Simulation summary

Within r2SCAN+rVV10, the (010) surface plane of MgTi4N5 (magnesium titanium nitride) [Immm, no. 71] (8.4 Å slab) is found to have a work function of 2.79 eV.
Within TM, the (110) surface of PtGe2 [Fm-3m] (10.6 Å film) is found to have a work function of 4.70 eV.
Within vdW-DF-cx, a (010) film of Hf3Pt2PdZnIn2 (approximately 13 Å in thickness, {10-10}-oriented in the parent hexagonal frame, thallium in place of the outermost indium) is found to have a work function of 4.02 eV.
Within DFT-r2SCAN, the (110) surface plane of TiNb2Mo intermetallic [Fm-3m, no. 225] (11.3 Å slab) is found to have a work function of 4.52 eV.
Within DFT-PBEsol, a (100) film of Pd4AgSn intermetallic (≈8-Å-thick layer with the outermost Pd substituted by Au, indices in the ordered crystal's lattice basis) is found to have a work function of 5.10 eV.
Within DFT-PBEsol, the (10-10) surface of Ti3Co2Cu3 [P-62m] (5.6 Å film) is found to have a work function of 4.03 eV.
Within DFT-PBEsol, the (010) surface of Ta5Co [Cmmm] (13.3 Å film) is found to have a work function of 4.71 eV.
Within DFT-HSE06, the (100) surface plane of Fe4Ni5 intermetallic [I4/mmm, no. 139] (3.8 Å slab) is found to have a work function of 3.96 eV.
A (110) film of Pt8Pd intermetallic (film thickness ~12 Å, {100}-oriented with respect to the parent cubic axes, Ni in place of the outermost Pt) was studied in DFT-r2SCAN, where its work function equals 4.38 eV.
The (11-20) surface plane of MnFe2Ni intermetallic [P3m1, no. 156] (7.3 Å slab) was studied in HSE12s, where its work function equals 3.77 eV.
The (010) surface plane of YPtAg intermetallic [Cmcm, no. 63] (4.8 Å slab) was studied in DFT-PBEsol, where its work function equals 2.58 eV.
Within HISS, the (001) surface plane of Ti2Ge (titanium germanide) [I4/mmm, no. 139] (7.1 Å slab) is found to have a work function of 3.55 eV.
Within DFT-PBEsol, a (001) film of Mo (approx. thickness 8 Å, W instead of the outermost Mo) is found to have a work function of 4.37 eV.
The (100) surface of Nb7Ru [I4/mmm] (4.6 Å film) was studied in HSE12s, where its work function equals 4.43 eV.
The (11-20) surface of TaVB4 [P6/mmm] (9.1 Å film) was studied in DFT-r2SCAN, where its work function equals 4.94 eV.
Within DFT-PBEsol, the (110) surface plane of VNiGa intermetallic [I4mm, no. 107] (7.5 Å slab) is found to have a work function of 4.50 eV.
Within WC, the (11-20) surface of YRh2PdGa4 [R-3m] (10.5 Å film) is found to have a work function of 4.25 eV.
Within HSE12s, the (001) surface plane of Ta3Mo intermetallic [P4/nmm, no. 129] (13.0 Å slab) is found to have a work function of 3.92 eV.
The (111) surface plane of Sc6In2O (scandium indium oxide) [Fm-3m, no. 225] (5.1 Å slab) was studied in DFT-HSE06, where its work function equals 4.09 eV.
Within DFT-PBEsol, CaNi2SiAs(100) surface [I4mm, no. 107] (4.0 Å slab) is found to have a work function of 4.06 eV.
Within GAM, a (001) film of Fe5Ni6Ge (about 10 Å thick (on the ordered crystal's own axes), with Co for the outermost Fe) is found to have a work function of 4.36 eV.
The (110) surface plane of W5As4 (tungsten arsenide) [I4/m, no. 87] (13.6 Å slab) was studied in r2SCAN+SOC, where its work function equals 4.13 eV.
The (001) surface plane of La9Ga4 intermetallic [I4/m, no. 87] (7.6 Å slab) was studied in optB88-vdW, where its work function equals 3.14 eV.
The (100) surface plane of CaIrSn intermetallic [P4/nmm, no. 129] (4.4 Å slab) was studied in DFT-PBEsol, where its work function equals 3.47 eV.